Simulation summary

Task: estimate the DFT (LDA) result for TiMn2O6 (space group P-31m) (remark: not the ground state).
Answer: maximum spin magnetic moment on a single atom 2.321 Bohr magnetons

Q: What does DFT-HSE06 give for Rb2RhF6 (11-20) (space group P-3m1, No. 164) (11.8 Å thick)?
A: The maximum spin magnetic moment on a single atom is 0.702 Bohr magnetons.

Task: estimate the HISS result for a nanosheet of Fe2Ga2S5 (space group P63/mmc, No. 194) (N = 2 layers) (remark: not the ground state).
Answer: maximum spin magnetic moment on a single atom 3.659 Bohr magnetons

Q: What does DFT-HSE06 give for Na3HoCl6 (space group P21/c, No. 14)?
A: The maximum spin magnetic moment on a single atom is 3.980 Bohr magnetons.

Q: What does optB88-vdW give for NiSiO3 (space group C2/c)?
A: The maximum spin magnetic moment on a single atom is 1.627 Bohr magnetons.

Q: What does DFT-PBEsol give for NaCoF3 (1 0 0) (space group Pnma, No. 62) (8.4 Å thick) (remark: not the ground state)?
A: The maximum spin magnetic moment on a single atom is 2.610 Bohr magnetons.

Task: estimate the PBEsol+U result for BaVSnF6 (space group P1, No. 1).
Answer: maximum spin magnetic moment on a single atom 2.688 Bohr magnetons

Q: What does r²SCAN+D3(BJ)-ATM give for Mg15BiTe16 (space group I-43m, No. 217)?
A: The maximum spin magnetic moment on a single atom is 0.358 Bohr magnetons.